r2SCAN+rVV10 gives LaSn2 (space group Cmmm) a magnetization M of 0.00 μB/atom.
HSE06 predicts that NaGeTaO5 (space group C2/c, No. 15) has a magnetization M of 0.00 μB/atom.
r²SCAN gives CuNb3O8 (space group P21/c, No. 14) a modulus of rigidity (G) of 55 GPa and a tensile modulus of 146 GPa.
r²SCAN gives the (100) face of NiZnSb (space group F-43m, No. 216) (treated as non-magnetic) a surface energy σ of 1.25 J/m2.
r²SCAN predicts that orthorhombic Zr3N4 has a formation energy from the elements of -1.74 eV/atom.
r²SCAN predicts that UIrGa5 (space group P4/mmm) has a magnetization M of 0.00 μB/atom.
r2SCAN+rVV10 predicts that La3PtSi3 (space group Imm2, No. 44) has a cell volume per atom of 23.9 Å³ per atom.
G0W0 from r2SCAN, with the vacuum from r2SCAN predicts that the (0001) face of Sr3GaN3 (space group P63/m, No. 176) has a one-shot GW electron affinity at the most stable facet of 2.89 eV and a G0W0 ionization potential of the most stable surface of 4.33 eV.
the study of a defect in HSE06 (with r2SCAN's lattice and size correction) predicts that Fe on Bi's site in Bi7Ta3O18 (space group C2/m) has an EA − E_VBM of the defect (HSE06) of 1.79 eV and a min(ET − EV, EC − ET) for the deepest defect level in HSE06 of 1.79 eV.
r²SCAN gives HfTaTc2 (space group Fm-3m, No. 225) a formation energy from the elements of -0.56 eV/atom.
HSE06 gives Ag2Ga2Te3Se (space group C2, No. 5) a calculated lowest direct bandgap of 1.26 eV.
r²SCAN predicts that Mn2Pt5Al (space group Pbam, No. 55) (remark: the magnetic order is undecided) has a highest magnetic moment on any atom of 4.07 μB, a saturation magnetization of 0.00 T, an abs(P(EF)) of 0.00 % and a FM stabilisation energy against the most favourable competing order of -5 meV per magnetic atom.
PBEsol gives Y2Ir2O7 (space group Fd-3m, No. 227) a cell volume per atom of 11.7 Å³ per atom.
r²SCAN predicts that double perovskite Ca2FeOsO6 (space group P21/c, No. 14) has a cell volume per atom of 11.3 Å³ per atom.
G0W0 from r2SCAN (with r2SCAN's spin-orbit coupling added) predicts that BaSn3O4 (space group P-3m1) has a calculated smallest direct gap from G0W0 with spin-orbit coupling of 2.80 eV and a calculated minimum direct gap minus fundamental gap from G0W0 with spin-orbit coupling of 0.14 eV.
r2SCAN+rVV10 gives Mg3In2Se6 (space group R-3m, No. 166) a bulk elastic modulus of 40 GPa.
r²SCAN gives HfCuSiAs (space group P4/nmm, No. 129) a r²SCAN adsorption energy of H of -0.72 eV, a CH3 adsorption energy using the regularized-restored SCAN (r²SCAN) functional of 0.21 eV and a ΔE(H*) − ΔE(CH3*) computed with r2SCAN of -0.93 eV.
HSE06 gives Sr4BiOsV6O22 (space group P1) a calculated band-gap energy of 1.35 eV.
r²SCAN gives TiGeO4 (space group Cmmm, No. 65) a cell volume per atom of 9.9 Å³ per atom.
r2SCAN+U gives CaGeVO4 (space group Pnma) a modulus of rigidity (G) of 48 GPa and a tensile modulus of 127 GPa.
r2SCAN+U gives CaCo3O(PO4)3 (space group P21/m) a magnetization M of 0.00 μB/atom.
r²SCAN gives GdYAl (space group Pnma) a bulk elastic modulus of 54 GPa.
r²SCAN gives the (110) face of chalcopyrite CuInTe2 an IP of 4.82 eV.
r²SCAN gives Er6Ni12Al18N (space group Cmmm, No. 65) (treated as non-magnetic) a D_calc of 6.57 g/cc and a DOS at the Fermi level of 0.388 per eV per atom.